{"formula": "Sc₁₀SbAs₇Se₂", "sg": "Pm, monoclinic", "xc": "HISS", "computed band gap [eV]": 0.00}
{"formula": "ZnWF6", "sg": "R-3", "case": "neutral W vacancy, 32-atom cell, from the pure elements", "xc": "WC", "formation energy [eV]": 2.64}